DFT results

With PW91, we obtain for beta-germanium(IV) nitride(0001) surface (7.7 Å thick film) (remark: doubtful: it includes the strain energy of another functional's geometry) a surface energy of 1.9 J/m².
With LDA+SOC, we obtain for Zr_Th in cubic thorium hexaboride (ThB6) (Pm-3m) (1 in every 4 substituted) a density of states within about 0.4 eV of the Fermi level of 0.241 states/eV per atom.